{"compound": "single-layer hafnium disulfide contacted by zinc(10-10)", "method": "r2SCAN+rVV10", "vacuum level shift on adding the 2D layer [eV]": 0.697}
{"compound": "palladium(110) [Fm-3m]/indium germanate (110) [C2/m]", "method": "r2SCAN+rVV10", "minimum distance across the interface d_min [Å]": 2.13, "interface dipole Δ [eV]": -0.747}
{"compound": "AlInAs2(100) [P-4m2] [zincblende (110)]/copper gallium sulfide (101) [I-42d], coincidence cell 3", "method": "r2SCAN+rVV10", "W_sep [J/m2]": 0.906, "minimum distance across the interface d_min [Å]": 2.29, "interface dipole Δ [eV]": -0.0524}
{"compound": "HfZrC", "space_group": "#74", "method": "r²SCAN", "shear modulus of elasticity [GPa]": 77, "Young's modulus [GPa]": 196}
{"compound": "LaPb3(111) [Pm-3m]/praseodymium hexaboride (111) [Pm-3m]", "method": "r2SCAN+rVV10", "W_sep [J/m2]": 1.01, "minimum distance across the interface d_min [Å]": 2.63, "contact potential difference Φ(film) − Φ(substrate) [eV]": -0.359}
{"compound": "amorphous Hf0.7Ca0.3O1.7 on GaN", "method": "r²SCAN", "remark": "a learned potential made the glass", "insulator mass density ρ [g/cm^3]": 7.23, "gate dielectric optical permittivity ε_opt": 3.72}
{"compound": "In0.1875Al0.5Ga0.3125As/gallium arsenide interface, coherently strained to (110)-oriented In0.1875Al0.5Ga0.3125As", "method": "HSE06 with spin–orbit coupling", "electron barrier from the first layer into the second layer [eV]": -0.385, "hole barrier from the first layer into the second layer [eV]": -0.310, "calculated band gap of the first layer [eV]": 1.71, "calculated band gap of the second layer [eV]": 1.02}
{"compound": "Mg0.1875Zn0.8125Se/Zn0.4375Cd0.5625S0.4375Se0.5625 interface, coherently strained to (001)-oriented InP", "method": "HSE06 with spin–orbit coupling", "electron barrier from the first layer into the second layer [eV]": -0.471, "hole barrier from the first layer into the second layer [eV]": 0.122, "calculated band gap of the first layer [eV]": 2.27, "calculated band gap of the second layer [eV]": 1.92}
{"compound": "W0.75Mo0.25S2/mercuric iodide vdW heterojunction", "method": "r2SCAN+rVV10 with HSE06 band edges", "electron barrier from the bottom layer into the top layer [eV]": -0.0309}
{"compound": "In0.5Al0.5As0.875P0.125/Ga0.5In0.5As interface, coherently strained to (001)-oriented In0.9375Ga0.0625P", "method": "HSE06 with spin–orbit coupling", "electron barrier from the first layer into the second layer [eV]": -0.540, "hole barrier from the first layer into the second layer [eV]": -0.327, "calculated band gap of the first layer [eV]": 1.55, "calculated band gap of the second layer [eV]": 0.687}
{"compound": "a-Hf0.7Si0.3O2 deposited on 4H-SiC", "method": "dielectric-dependent PBE0", "remark": "a learned potential made the glass", "calculated band-gap energy of the gate insulator [eV]": 6.90}
{"compound": "titanium aluminide (101) [P4/mmm]/strontium metatantalate (100) [Pnma]", "method": "r2SCAN+rVV10", "minimum distance across the interface d_min [Å]": 1.86, "interface dipole Δ [eV]": 1.16}